Ba$_6$BiSe$_4$ (Cmcm, orthorhombic) was studied in r2SCAN+rVV10, where its logarithmic derivative of the magnetic moment with respect to volume equals 0.27 and its bulk modulus under hydrostatic loading equals 32.4 GPa.
Within r²SCAN, Mg2NiIr5B2 (P4/mbm) is found to have a logarithmic derivative of the magnetic moment with respect to volume of 2.10 and a bulk modulus under hydrostatic loading of 240 GPa.
Within r2SCAN+rVV10, Ta$_2$VTe$_6$ (C2/m, monoclinic) is found to have a logarithmic derivative of the magnetic moment with respect to volume of 0.40 and a bulk modulus under hydrostatic loading of 27.7 GPa.
FeCo$_6$Ga (P$\bar{6}$m2, hexagonal) was studied in r²SCAN, where its logarithmic derivative of the magnetic moment with respect to volume equals 0.69 and its bulk modulus under hydrostatic loading equals 191 GPa.
Pd6PtAu (C2/m) was studied in r²SCAN, where its logarithmic derivative of the magnetic moment with respect to volume equals 1.24 and its bulk modulus under hydrostatic loading equals 188 GPa.
Within r²SCAN, Cr$_2$TiSe$_4$ (C2/m, monoclinic) is found to have a logarithmic derivative of the magnetic moment with respect to volume of 0.34 and a bulk modulus under hydrostatic loading of 72.4 GPa.
Within r²SCAN, CrCoIrAl (F$\bar{4}$3m, cubic) is found to have a logarithmic derivative of the magnetic moment with respect to volume of 0.54 and a bulk modulus under hydrostatic loading of 226 GPa.
VZnAl$_2$ (P4/mmm, tetragonal) was studied in r²SCAN, where its logarithmic derivative of the magnetic moment with respect to volume equals 2.64 and its bulk modulus under hydrostatic loading equals 108 GPa.